Relaxed structures from a DFT study of Mn on Ga's site next to interstitial N in GaN (P63mc)

They can include metastable forms and reference structures, such as a clean host or a free molecule. Learned potentials proposed many of the starting structures, and made any amorphous part.

A periodic cell (Ga149MnN151, charge +1, net moment 2 μB), relaxed in r2SCAN:
301
Lattice="15.919 0 0 -7.9595 13.7863 0 0 0 15.5531" pbc="T T T"
Ga 9.551 1.839 0
Ga 12.735 1.839 0.002
Ga -1.592 4.595 -0.001
Ga 11.143 4.595 0
Ga -3.185 7.352 0.002
Ga -4.777 10.11 0.002
Ga -1.595 10.11 0.008
Ga 1.589 10.111 0.001
Ga 7.962 10.111 0.002
Ga -6.368 12.866 0
Ga -3.187 12.866 0
Ga -0.004 12.869 0.005
Ga 3.183 12.872 0.009
Ga 6.369 12.868 0.005
N 3.184 1.832 1.948
N 6.37 1.828 1.945
N 1.592 4.581 1.939
N 4.781 4.571 1.924
N 7.964 4.592 1.944
N -0.003 7.352 1.949
N 6.386 7.354 1.932
N 0 1.834 1.951
N 9.554 1.836 1.952
N 12.736 1.837 1.954
N -1.588 4.595 1.955
N 11.147 4.594 1.952
N 3.19 7.342 1.962
N -3.179 7.35 1.957
N 9.559 7.351 1.95
N -4.774 10.107 1.955
N -1.588 10.105 1.963
N 1.592 10.106 1.96
N 4.776 10.107 1.956
N 7.961 10.107 1.955
N -6.368 12.863 1.953
N -3.183 12.862 1.953
N 0 12.862 1.956
N 3.185 12.866 1.96
N 6.368 12.864 1.958
Ga 4.813 6.406 2.525
Ga 1.592 0.914 2.588
Ga 4.777 0.913 2.586
Ga 7.963 0.916 2.586
Ga 11.145 0.919 2.593
Ga 14.327 0.917 2.59
Ga -0.001 3.668 2.589
Ga 3.187 3.667 2.578
Ga 6.379 3.663 2.575
Ga 9.556 3.673 2.587
Ga 12.737 3.674 2.591
Ga -1.591 6.43 2.595
Ga 1.575 6.413 2.554
Ga 7.973 6.428 2.581
Ga 11.148 6.431 2.59
Ga -3.184 9.188 2.595
Ga 0.001 9.187 2.599
Ga 3.185 9.196 2.579
Ga 6.371 9.188 2.586
Ga 9.554 9.188 2.591
Ga -4.776 11.945 2.591
Ga -1.592 11.945 2.594
Ga 1.592 11.95 2.593
Ga 4.776 11.948 2.594
Ga 7.961 11.945 2.592
N 1.591 0.913 4.542
N 4.779 0.911 4.54
N 7.968 0.913 4.538
N 11.146 0.917 4.546
N 14.325 0.914 4.543
N 0 3.667 4.545
N 3.191 3.668 4.538
N 6.389 3.655 4.527
N 9.561 3.672 4.541
N 12.74 3.674 4.544
N 1.581 6.407 4.518
N 4.844 6.383 4.471
N 7.978 6.425 4.536
N 11.154 6.43 4.543
N -3.181 9.187 4.549
N 6.364 9.184 4.546
N 9.552 9.188 4.545
N -4.776 11.943 4.544
N -1.59 11.941 4.548
N 1.596 11.944 4.546
N 7.958 11.942 4.546
N -1.58 6.432 4.558
N 0.008 9.18 4.567
N 3.184 9.168 4.562
N 4.772 11.939 4.551
Ga 3.235 7.284 4.936
Ga -0.001 1.827 5.182
Ga 3.186 1.824 5.178
Ga 6.375 1.822 5.174
Ga 9.554 1.836 5.181
Ga 12.737 1.837 5.183
Ga -1.591 4.588 5.187
Ga 1.595 4.567 5.182
Ga 4.801 4.557 5.157
Ga 7.97 4.586 5.174
Ga 11.149 4.593 5.181
Ga 0.01 7.343 5.185
Ga 6.392 7.344 5.159
Ga -3.18 7.351 5.186
Ga 9.564 7.35 5.177
Ga -4.775 10.107 5.184
Ga -1.594 10.107 5.19
Ga 1.59 10.117 5.196
Ga 4.778 10.105 5.184
Ga 7.961 10.106 5.184
Ga -6.367 12.861 5.182
Ga -3.185 12.86 5.182
Ga -0.001 12.867 5.179
Ga 3.184 12.87 5.186
Ga 6.369 12.865 5.178
N 3.332 6.877 6.877
N -0.007 1.821 7.134
N 3.181 1.82 7.131
N 6.369 1.815 7.126
N 9.55 1.842 7.136
N 12.736 1.84 7.137
N 1.56 4.539 7.144
N 4.819 4.505 7.113
N -1.6 4.588 7.14
N 7.966 4.591 7.132
N 11.145 4.597 7.135
N -3.183 7.353 7.14
N 6.401 7.352 7.121
N 9.566 7.355 7.132
N -4.779 10.107 7.137
N -1.597 10.109 7.144
N 4.785 10.144 7.145
N 7.95 10.104 7.139
N 1.529 10.228 7.147
N -6.37 12.859 7.136
N -3.191 12.86 7.135
N -0.032 12.9 7.131
N 3.183 12.883 7.144
N 6.379 12.877 7.132
N -0.017 7.34 7.189
N 2.676 7.786 7.532
Ga 1.587 0.91 7.773
Ga 4.774 0.908 7.773
Ga 7.956 0.932 7.78
Ga 11.145 0.936 7.78
Ga 14.326 0.922 7.779
Ga -0.025 3.648 7.783
Ga 6.404 3.625 7.775
Ga 3.186 3.653 7.763
Ga 9.559 3.677 7.775
Ga 12.728 3.673 7.779
Ga 4.966 6.283 7.786
Ga -1.621 6.412 7.797
Mn 1.552 6.397 7.76
Ga 7.998 6.428 7.773
Ga 11.147 6.432 7.778
Ga -3.19 9.191 7.781
Ga -0.004 9.216 7.8
Ga 6.364 9.19 7.789
Ga 9.55 9.192 7.776
Ga -4.78 11.944 7.777
Ga 7.961 11.945 7.778
Ga -1.602 11.953 7.779
Ga 1.549 12.044 7.79
Ga 4.798 12.002 7.784
Ga 3.15 9.572 7.918
N 1.586 0.918 9.727
N 4.772 0.921 9.726
N 7.954 0.932 9.732
N 11.14 0.929 9.733
N 14.321 0.922 9.731
N -0.019 3.667 9.732
N 3.176 3.678 9.716
N 6.363 3.681 9.726
N 9.547 3.681 9.727
N 12.728 3.678 9.731
N -1.611 6.433 9.741
N 1.544 6.431 9.686
N 4.762 6.442 9.697
N 7.951 6.438 9.724
N 11.135 6.435 9.73
N -3.189 9.193 9.733
N -0.003 9.205 9.745
N 6.358 9.198 9.737
N 9.547 9.192 9.728
N -4.78 11.948 9.729
N 7.955 11.95 9.731
N -1.596 11.955 9.732
N 1.58 11.977 9.743
N 4.775 11.966 9.736
N 3.179 9.277 9.814
Ga 3.166 7.388 10.324
Ga -0.005 1.831 10.373
Ga 3.178 1.834 10.363
Ga 6.36 1.841 10.372
Ga 9.547 1.846 10.373
Ga 12.732 1.843 10.374
Ga -1.604 4.592 10.377
Ga 1.573 4.575 10.352
Ga 4.765 4.591 10.366
Ga 7.957 4.597 10.367
Ga 11.138 4.598 10.372
Ga -3.2 7.357 10.378
Ga -0.035 7.368 10.374
Ga 6.365 7.361 10.372
Ga 9.547 7.356 10.37
Ga -4.781 10.112 10.371
Ga -1.607 10.12 10.377
Ga 4.802 10.147 10.419
Ga 7.962 10.114 10.372
Ga 1.555 10.155 10.422
Ga -6.37 12.867 10.37
Ga -3.191 12.87 10.37
Ga -0.016 12.887 10.383
Ga 3.18 12.884 10.382
Ga 6.372 12.878 10.378
N -0.002 1.839 12.323
N 3.179 1.84 12.314
N 6.362 1.841 12.321
N 9.548 1.841 12.324
N 12.733 1.841 12.326
N -1.597 4.597 12.325
N 1.586 4.604 12.303
N 4.77 4.601 12.311
N 7.957 4.598 12.316
N 11.141 4.598 12.323
N -3.189 7.356 12.327
N -0.006 7.358 12.321
N 3.173 7.36 12.284
N 6.36 7.356 12.318
N 9.548 7.355 12.32
N -4.779 10.111 12.323
N -1.599 10.114 12.327
N 7.958 10.112 12.322
N -6.371 12.868 12.322
N -3.188 12.869 12.322
N -0.007 12.874 12.332
N 3.181 12.871 12.332
N 6.367 12.871 12.328
N 1.578 10.124 12.356
N 4.781 10.121 12.353
Ga 3.178 3.676 12.947
Ga 4.765 6.439 12.948
Ga 1.589 0.919 12.96
Ga 4.771 0.92 12.959
Ga 7.955 0.926 12.965
Ga 11.141 0.926 12.966
Ga 14.325 0.923 12.966
Ga -0.006 3.677 12.956
Ga 6.366 3.679 12.953
Ga 9.549 3.679 12.961
Ga 12.73 3.678 12.965
Ga -1.6 6.434 12.963
Ga 1.587 6.439 12.952
Ga 7.958 6.434 12.955
Ga 11.139 6.435 12.964
Ga -3.19 9.194 12.967
Ga -0.013 9.196 12.974
Ga 3.178 9.197 12.959
Ga 6.373 9.194 12.97
Ga 9.55 9.192 12.963
Ga -4.779 11.949 12.962
Ga -1.598 11.952 12.968
Ga 1.586 11.965 12.981
Ga 4.775 11.962 12.979
Ga 7.959 11.95 12.965
N 1.59 0.917 14.912
N 4.774 0.917 14.911
N 7.96 0.919 14.915
N 11.143 0.92 14.917
N 14.326 0.919 14.917
N -0.002 3.676 14.908
N 3.18 3.673 14.897
N 6.37 3.674 14.902
N 9.552 3.676 14.912
N 12.735 3.677 14.916
N -1.593 6.433 14.914
N 1.591 6.434 14.907
N 4.772 6.434 14.903
N 7.962 6.432 14.905
N 11.144 6.434 14.915
N -3.184 9.191 14.919
N -0.004 9.191 14.922
N 3.182 9.188 14.915
N 6.369 9.193 14.917
N 9.551 9.191 14.915
N -4.777 11.947 14.915
N -1.594 11.947 14.92
N 7.958 11.947 14.917
N 1.591 11.951 14.928
N 4.774 11.951 14.927
Ga 3.182 1.835 15.547
Ga 6.366 1.835 15.546
Ga 1.591 4.589 15.538
Ga 4.775 4.585 15.527
Ga 7.961 4.594 15.544
Ga -0.005 7.353 15.548
Ga 3.183 7.351 15.549
Ga 6.375 7.353 15.535
Ga 0 1.837 15.55
Ga 9.553 7.353 15.55
Ga 4.776 10.11 15.551

A periodic cell (Ga149MnN151, net moment 3 μB), relaxed in r2SCAN:
301
Lattice="15.919 0 0 -7.9595 13.7863 0 0 0 15.5531" pbc="T T T"
Ga 4.767 4.592 -0.001
Ga 6.362 7.355 -0.001
Ga 7.958 10.119 -0.001
N 0.586 1.5 1.577
N 6.406 1.845 1.946
N 9.519 1.85 1.947
N -3.211 7.374 1.947
N -4.764 10.073 1.946
N 3.313 1.823 1.952
N 12.61 1.862 1.95
N -0.519 2.137 1.965
N 1.57 4.581 1.958
N 4.762 4.594 1.955
N 7.943 4.606 1.952
N 11.109 4.615 1.951
N -1.675 4.691 1.95
N -0.003 7.354 1.954
N 3.181 7.352 1.951
N 6.358 7.358 1.953
N 9.534 7.361 1.952
N -1.584 10.101 1.952
N 1.596 10.107 1.952
N 4.775 10.112 1.951
N 7.953 10.121 1.955
N -6.291 12.762 1.952
N -3.155 12.85 1.954
N 0.011 12.864 1.952
N 3.181 12.868 1.954
N 6.369 12.892 1.958
Ga 4.867 0.902 2.598
Ga 7.965 0.915 2.595
Ga 11.074 0.92 2.597
Ga 14.112 0.897 2.65
Ga 3.177 3.658 2.592
Ga 6.36 3.679 2.589
Ga 9.53 3.684 2.59
Ga 12.694 3.7 2.589
Ga -0.089 3.873 2.65
Ga 1.594 6.438 2.588
Ga 4.771 6.432 2.59
Ga 7.948 6.439 2.591
Ga 11.125 6.447 2.59
Ga -1.628 6.493 2.597
Ga -3.178 9.188 2.595
Ga 0.008 9.189 2.591
Ga 3.185 9.189 2.591
Ga 6.366 9.195 2.59
Ga 9.545 9.195 2.589
Ga -4.716 11.877 2.598
Ga -1.568 11.934 2.592
Ga 1.597 11.941 2.591
Ga 4.772 11.943 2.588
Ga 7.972 11.963 2.592
Ga 1.903 0.739 2.662
N 1.61 0.908 4.547
N 7.958 0.915 4.549
N 3.178 3.673 4.547
N 6.363 3.675 4.544
N 9.541 3.678 4.545
N 12.724 3.683 4.547
N 1.59 6.435 4.543
N 4.772 6.434 4.544
N 7.953 6.437 4.545
N 11.136 6.441 4.545
N -3.182 9.193 4.549
N 0.003 9.19 4.546
N 3.184 9.19 4.544
N 6.365 9.193 4.544
N 9.55 9.195 4.544
N -1.584 11.943 4.546
N 1.593 11.945 4.546
N 4.774 11.948 4.543
N 7.959 11.954 4.547
N 4.788 0.911 4.552
N 11.127 0.919 4.552
N 14.296 0.914 4.572
N -0.012 3.705 4.572
N -1.6 6.447 4.552
N -4.763 11.94 4.552
Ga -0.009 1.843 5.148
Ga 3.204 1.843 5.2
Ga 6.374 1.84 5.192
Ga 9.541 1.842 5.192
Ga 12.707 1.851 5.204
Ga -1.617 4.612 5.204
Ga 1.597 4.603 5.196
Ga 4.774 4.597 5.182
Ga 7.952 4.599 5.185
Ga 11.129 4.603 5.184
Ga -3.193 7.359 5.192
Ga -0.001 7.355 5.187
Ga 3.182 7.354 5.185
Ga 6.363 7.355 5.185
Ga 9.544 7.357 5.185
Ga -4.774 10.103 5.192
Ga -1.588 10.107 5.188
Ga 1.593 10.109 5.186
Ga 4.773 10.11 5.185
Ga 7.957 10.11 5.182
Ga -6.363 12.847 5.2
Ga -3.172 12.86 5.191
Ga 0.004 12.865 5.188
Ga 3.181 12.867 5.187
Ga 6.363 12.858 5.196
N 0 1.837 7.109
N 3.187 1.838 7.142
N 6.368 1.84 7.142
N 9.547 1.841 7.142
N 12.726 1.843 7.147
N -1.601 4.6 7.147
N 1.592 4.597 7.142
N 4.774 4.597 7.135
N 7.954 4.598 7.137
N 11.135 4.6 7.137
N -3.189 7.354 7.142
N -0.001 7.353 7.139
N 3.181 7.353 7.137
N 6.363 7.355 7.137
N 9.546 7.355 7.137
N -4.777 10.107 7.142
N -1.592 10.108 7.14
N 1.592 10.109 7.138
N 4.774 10.111 7.137
N 7.957 10.11 7.135
N -6.366 12.864 7.142
N -3.18 12.865 7.141
N 0.001 12.867 7.14
N 3.183 12.868 7.139
N 6.366 12.865 7.142
Ga 1.588 0.92 7.769
Ga 4.78 0.916 7.779
Ga 7.958 0.918 7.781
Ga 11.136 0.918 7.781
Ga 14.326 0.922 7.767
Ga -0.004 3.675 7.767
Ga 3.185 3.679 7.778
Ga 6.365 3.679 7.779
Ga 9.545 3.68 7.779
Ga 12.724 3.682 7.782
Ga -1.595 6.439 7.781
Ga 1.59 6.436 7.78
Ga 4.773 6.434 7.777
Ga 7.955 6.436 7.777
Ga 11.137 6.436 7.779
Ga -3.184 9.191 7.781
Ga 0.001 9.19 7.779
Ga 3.183 9.191 7.779
Ga 6.365 9.192 7.777
Ga 9.547 9.191 7.779
Ga -4.771 11.945 7.779
Ga -1.589 11.946 7.78
Ga 1.592 11.947 7.779
Ga 4.772 11.947 7.78
Ga 7.957 11.945 7.778
N 1.591 0.919 9.72
N 4.778 0.917 9.727
N 7.958 0.918 9.731
N 11.138 0.918 9.73
N 14.324 0.921 9.719
N -0.004 3.677 9.719
N 3.184 3.678 9.725
N 6.364 3.678 9.73
N 9.547 3.679 9.73
N 12.727 3.68 9.728
N -1.594 6.437 9.73
N 1.59 6.435 9.729
N 4.773 6.434 9.73
N 7.956 6.435 9.73
N 11.138 6.436 9.73
N -3.184 9.191 9.731
N 0 9.19 9.731
N 3.183 9.19 9.731
N 6.366 9.192 9.73
N 9.548 9.192 9.73
N -4.773 11.946 9.727
N -1.59 11.946 9.73
N 1.592 11.947 9.731
N 4.773 11.948 9.729
N 7.958 11.947 9.725
Ga -0.003 1.839 10.361
Ga 3.186 1.839 10.358
Ga 6.367 1.839 10.369
Ga 9.549 1.84 10.369
Ga 12.731 1.841 10.362
Ga -1.597 4.597 10.362
Ga 1.59 4.595 10.362
Ga 4.773 4.596 10.371
Ga 7.955 4.597 10.37
Ga 11.138 4.598 10.372
Ga -3.187 7.353 10.369
Ga -0.001 7.352 10.371
Ga 3.182 7.352 10.371
Ga 6.364 7.354 10.37
Ga 9.547 7.355 10.37
Ga -4.777 10.109 10.369
Ga -1.591 10.109 10.37
Ga 1.592 10.109 10.37
Ga 4.774 10.111 10.371
Ga 7.957 10.111 10.371
Ga -6.368 12.864 10.358
Ga -3.182 12.866 10.368
Ga 0.001 12.866 10.37
Ga 3.183 12.867 10.371
Ga 6.367 12.868 10.362
N -0.002 1.839 12.308
N 3.194 1.841 12.303
N 6.369 1.839 12.319
N 9.548 1.841 12.319
N 12.726 1.845 12.308
N -1.603 4.599 12.308
N 1.594 4.595 12.311
N 4.772 4.596 12.323
N 7.954 4.598 12.322
N 11.136 4.599 12.323
N -3.188 7.353 12.319
N -0.001 7.351 12.322
N 3.181 7.352 12.324
N 6.363 7.355 12.322
N 9.546 7.355 12.322
N -4.776 10.107 12.319
N -1.59 10.108 12.321
N 1.592 10.109 12.322
N 4.774 10.112 12.324
N 7.957 10.112 12.323
N -6.365 12.856 12.303
N -3.18 12.865 12.318
N 0.002 12.866 12.321
N 3.185 12.868 12.322
N 6.368 12.865 12.311
Ga 1.601 0.913 12.927
Ga 14.317 0.921 12.945
Ga -0.007 3.683 12.945
Ga 4.778 0.917 12.956
Ga 7.96 0.918 12.957
Ga 11.141 0.922 12.958
Ga 3.179 3.672 12.959
Ga 6.364 3.676 12.96
Ga 9.546 3.678 12.96
Ga 12.73 3.679 12.958
Ga -1.596 6.434 12.958
Ga 1.589 6.429 12.963
Ga 4.773 6.433 12.962
Ga 7.955 6.436 12.96
Ga 11.138 6.437 12.96
Ga -3.183 9.19 12.957
Ga 0.001 9.188 12.961
Ga 3.184 9.19 12.961
Ga 6.366 9.193 12.962
Ga 9.549 9.194 12.96
Ga -4.773 11.946 12.956
Ga -1.589 11.946 12.96
Ga 1.594 11.948 12.961
Ga 4.778 11.952 12.963
Ga 7.961 11.954 12.959
N 1.653 0.883 14.845
N 4.796 0.911 14.907
N 7.961 0.915 14.908
N 11.129 0.921 14.908
N 14.284 0.917 14.875
N -0.021 3.714 14.875
N 3.178 3.668 14.917
N 6.362 3.677 14.914
N 9.541 3.68 14.913
N 12.721 3.684 14.914
N -1.601 6.444 14.908
N 1.591 6.429 14.918
N 4.773 6.432 14.915
N 7.953 6.437 14.913
N 11.134 6.44 14.913
N -3.18 9.19 14.907
N 0.004 9.188 14.914
N 3.186 9.189 14.914
N 6.367 9.193 14.915
N 9.548 9.195 14.914
N -4.759 11.934 14.907
N -1.582 11.942 14.912
N 1.596 11.946 14.914
N 4.779 11.95 14.918
N 7.963 11.957 14.917
Mn 0.026 1.823 15.52
Ga 3.193 1.822 15.542
Ga 6.376 1.837 15.545
Ga 9.544 1.841 15.547
Ga 12.725 1.845 15.547
Ga -1.603 4.6 15.547
Ga 1.572 4.577 15.544
Ga -0.004 7.348 15.549
Ga -3.191 7.357 15.547
Ga 3.181 7.35 15.549
Ga -4.771 10.103 15.545
Ga -1.588 10.105 15.549
Ga 4.776 10.113 15.549
Ga -6.349 12.866 15.542
Ga -3.174 12.861 15.547
Ga 0.006 12.866 15.549
Ga 3.185 12.873 15.549
Ga 6.373 12.892 15.544
Ga 7.95 4.6 15.551
Ga 11.131 4.602 15.551
Ga 9.543 7.358 15.551
Ga 1.594 10.108 15.55

A periodic cell (Ga149MnN151, charge -1, net moment 4 μB), relaxed in r2SCAN:
301
Lattice="15.919 0 0 -7.9595 13.7863 0 0 0 15.5531" pbc="T T T"
Ga 4.852 4.6 0.01
Ga 7.959 4.597 0.005
Ga 11.066 4.6 0.01
Ga -0.001 7.333 0.006
Ga -3.2 7.366 0.002
Ga 3.199 7.366 0.002
Ga 6.373 7.359 0.002
Ga 9.544 7.359 0.002
Ga -4.773 10.1 0.002
Ga -1.591 10.103 -0.001
Ga 1.589 10.103 -0.001
Ga 4.772 10.1 0.002
Ga 7.959 10.106 0
Ga -6.357 12.837 0.002
Ga 6.356 12.837 0.002
Ga -0.001 12.861 -0.001
Ga -1.802 4.649 0.067
Ga 1.801 4.649 0.067
N 3.187 1.841 1.95
N 12.73 1.841 1.95
N -0.001 1.846 1.991
N 6.37 1.839 1.955
N 9.548 1.839 1.955
N -1.617 4.618 1.99
N 1.615 4.618 1.99
N 4.792 4.601 1.966
N 7.959 4.599 1.96
N 11.126 4.601 1.966
N -3.19 7.358 1.957
N -0.001 7.353 1.961
N 3.189 7.358 1.957
N 6.37 7.356 1.957
N 9.548 7.356 1.957
N -4.777 10.108 1.957
N -1.593 10.109 1.954
N 1.592 10.109 1.954
N 4.776 10.108 1.957
N 7.959 10.108 1.955
N -6.366 12.859 1.959
N -3.184 12.864 1.952
N -0.001 12.865 1.954
N 3.182 12.864 1.952
N 6.365 12.859 1.959
Ga 1.576 0.93 2.572
Ga 4.772 0.919 2.584
Ga 7.959 0.917 2.592
Ga 11.146 0.919 2.584
Ga 14.342 0.93 2.572
Ga -0.001 3.666 2.567
Ga 3.2 3.668 2.604
Ga 6.374 3.673 2.601
Ga 9.544 3.673 2.601
Ga 12.718 3.668 2.604
Ga -1.597 6.448 2.611
Ga 1.596 6.448 2.611
Ga 4.78 6.437 2.597
Ga 7.959 6.435 2.597
Ga 11.138 6.437 2.597
Ga -3.187 9.195 2.595
Ga -0.001 9.193 2.592
Ga 3.186 9.195 2.595
Ga 6.368 9.193 2.594
Ga 9.549 9.193 2.594
Ga -1.594 11.949 2.59
Ga 1.593 11.949 2.59
Ga -4.778 11.95 2.592
Ga 4.777 11.95 2.592
Ga 7.959 11.951 2.591
N 1.599 0.916 4.544
N 4.779 0.918 4.542
N 7.959 0.918 4.547
N 11.139 0.918 4.542
N 14.319 0.916 4.544
N -0.001 3.691 4.54
N -3.185 9.194 4.548
N -0.001 9.196 4.546
N 3.183 9.194 4.548
N 6.367 9.191 4.548
N 9.551 9.191 4.548
N -4.773 11.946 4.546
N -1.592 11.948 4.545
N 1.59 11.948 4.545
N 4.772 11.946 4.546
N 7.959 11.946 4.546
N 3.19 3.677 4.554
N 6.37 3.675 4.553
N 9.547 3.675 4.553
N 12.728 3.677 4.554
N -1.595 6.445 4.558
N 1.594 6.445 4.558
N 4.777 6.437 4.55
N 7.959 6.434 4.55
N 11.141 6.437 4.55
Ga -0.001 1.841 5.157
Ga 3.184 1.833 5.179
Ga 6.367 1.835 5.185
Ga 9.551 1.835 5.185
Ga 12.734 1.833 5.179
Ga -1.592 4.597 5.178
Ga 1.59 4.597 5.178
Ga 4.779 4.597 5.187
Ga 7.959 4.596 5.19
Ga 11.139 4.597 5.187
Ga -3.189 7.358 5.189
Ga -0.001 7.36 5.189
Ga 3.188 7.358 5.189
Ga 6.368 7.355 5.188
Ga 9.55 7.355 5.188
Ga -4.777 10.112 5.186
Ga -1.593 10.112 5.186
Ga 1.591 10.112 5.186
Ga 4.776 10.112 5.186
Ga 7.959 10.113 5.185
Ga -6.368 12.87 5.177
Ga -3.184 12.868 5.182
Ga -0.001 12.867 5.184
Ga 3.183 12.868 5.182
Ga 6.366 12.87 5.177
N -0.001 1.837 7.121
N 3.188 1.837 7.131
N 6.368 1.837 7.138
N 9.55 1.837 7.138
N 12.73 1.837 7.131
N -1.595 4.599 7.132
N 1.594 4.599 7.132
N 4.78 4.598 7.137
N 7.959 4.596 7.141
N 11.138 4.598 7.137
N -3.189 7.356 7.138
N -0.001 7.359 7.136
N 3.188 7.356 7.138
N 6.368 7.354 7.14
N 9.55 7.354 7.14
N -4.776 10.11 7.138
N -1.593 10.111 7.139
N 1.591 10.111 7.139
N 4.775 10.11 7.138
N 7.959 10.108 7.137
N -6.367 12.863 7.131
N -3.183 12.867 7.136
N -0.001 12.867 7.138
N 3.182 12.867 7.136
N 6.366 12.863 7.131
Ga 1.592 0.918 7.761
Ga 4.774 0.919 7.778
Ga 7.959 0.919 7.778
Ga 11.143 0.919 7.778
Ga 14.325 0.918 7.761
Ga -0.001 3.673 7.762
Ga 3.186 3.675 7.766
Ga 6.367 3.675 7.778
Ga 9.551 3.675 7.778
Ga 12.732 3.675 7.766
Ga -1.593 6.438 7.767
Ga 1.592 6.438 7.767
Ga 4.776 6.434 7.779
Ga 7.959 6.434 7.779
Ga 11.141 6.434 7.779
Ga -3.185 9.193 7.78
Ga -0.001 9.193 7.781
Ga 3.184 9.193 7.78
Ga 6.367 9.192 7.778
Ga 9.55 9.192 7.778
Ga -4.777 11.949 7.775
Ga -1.593 11.949 7.779
Ga 1.592 11.949 7.779
Ga 4.775 11.949 7.775
Ga 7.959 11.949 7.771
N 1.6 0.912 9.709
N 4.776 0.918 9.729
N 7.959 0.918 9.73
N 11.142 0.918 9.729
N 14.318 0.912 9.709
N -0.001 3.672 9.714
N 3.191 3.675 9.712
N 6.368 3.675 9.729
N 9.55 3.675 9.729
N 12.727 3.675 9.712
N -1.593 6.446 9.713
N 1.591 6.446 9.713
N 4.775 6.434 9.73
N 7.959 6.434 9.73
N 11.142 6.434 9.73
N -3.184 9.192 9.731
N -0.001 9.193 9.732
N 3.183 9.192 9.731
N 6.367 9.19 9.729
N 9.551 9.19 9.729
N -4.773 11.945 9.725
N -1.593 11.948 9.731
N 1.591 11.948 9.731
N 4.772 11.945 9.725
N 7.959 11.945 9.721
Ga -0.001 1.818 10.339
Ga -1.601 4.603 10.337
Ga 1.6 4.603 10.337
Ga 3.18 1.841 10.367
Ga 6.366 1.837 10.371
Ga 9.552 1.837 10.371
Ga 12.737 1.841 10.367
Ga 4.774 4.594 10.37
Ga 7.959 4.595 10.369
Ga 11.144 4.594 10.37
Ga -3.184 7.352 10.37
Ga -0.001 7.352 10.368
Ga 3.183 7.352 10.37
Ga 6.367 7.352 10.371
Ga 9.551 7.352 10.371
Ga -4.777 10.11 10.37
Ga -1.593 10.11 10.372
Ga 1.591 10.11 10.372
Ga 4.775 10.11 10.37
Ga 7.959 10.111 10.369
Ga -6.368 12.865 10.364
Ga -3.186 12.868 10.371
Ga -0.001 12.867 10.371
Ga 3.185 12.868 10.371
Ga 6.366 12.865 10.364
N -0.001 1.783 12.271
N 3.185 1.845 12.315
N 6.368 1.837 12.321
N 9.549 1.837 12.321
N 12.732 1.845 12.315
N -1.606 4.614 12.266
N 1.604 4.614 12.266
N 4.778 4.596 12.317
N 7.959 4.597 12.318
N 11.14 4.596 12.317
N -3.186 7.353 12.322
N -0.001 7.352 12.324
N 3.185 7.353 12.322
N 6.368 7.352 12.322
N 9.55 7.352 12.322
N -4.775 10.105 12.32
N -1.592 10.108 12.324
N 1.59 10.108 12.324
N 4.774 10.105 12.32
N 7.959 10.104 12.32
N -6.365 12.851 12.308
N -3.185 12.866 12.323
N -0.001 12.865 12.323
N 3.184 12.866 12.323
N 6.364 12.851 12.308
Ga -0.001 3.627 12.844
Ga 1.6 0.909 12.97
Ga 4.771 0.922 12.966
Ga 7.959 0.918 12.963
Ga 11.147 0.922 12.966
Ga 14.317 0.909 12.97
Ga 3.17 3.681 12.973
Ga 6.367 3.676 12.958
Ga 9.551 3.676 12.958
Ga 12.748 3.681 12.973
Ga -1.593 6.421 12.954
Ga 1.592 6.421 12.954
Ga 4.776 6.429 12.961
Ga 7.959 6.432 12.961
Ga 11.141 6.429 12.961
Ga -3.185 9.188 12.96
Ga -0.001 9.186 12.965
Ga 3.184 9.188 12.96
Ga 6.367 9.19 12.961
Ga 9.551 9.19 12.961
Ga -4.779 11.944 12.964
Ga -1.594 11.948 12.963
Ga 1.593 11.948 12.963
Ga 4.778 11.944 12.964
Ga 7.959 11.948 12.959
N -0.712 3.446 14.728
N 0.711 3.446 14.728
N 1.681 0.817 14.89
N 14.237 0.817 14.89
N 4.797 0.909 14.915
N 7.959 0.909 14.915
N 11.121 0.909 14.915
N 3.328 3.677 14.918
N 6.405 3.668 14.91
N 9.512 3.668 14.91
N 12.59 3.677 14.918
N -1.612 6.446 14.917
N 1.611 6.446 14.917
N 4.789 6.44 14.918
N 7.959 6.435 14.916
N 11.128 6.44 14.918
N -3.183 9.19 14.913
N -0.001 9.176 14.919
N 3.182 9.19 14.913
N 6.367 9.188 14.914
N 9.55 9.188 14.914
N -4.759 11.915 14.914
N -1.588 11.938 14.915
N 1.587 11.938 14.915
N 4.757 11.915 14.914
N 7.959 11.928 14.912
Mn -0.001 1.818 15.431
Ga 3.18 1.83 15.538
Ga 12.738 1.83 15.538
Ga -3.185 12.862 15.547
Ga 3.184 12.862 15.547
Ga 6.372 1.832 15.551
Ga 9.545 1.832 15.551
